| formula | space group | functional | DOS within ~0.2 eV of EF [states/eV per atom] | degree of spin polarisation around EF [%] | maximum atom-resolved spin moment [μ_B] |
|---|---|---|---|---|---|
| Fe4GaAlN2 | P-6m2, No. 187 | PBEsol | 0.873 | -33.05 | 0.184 |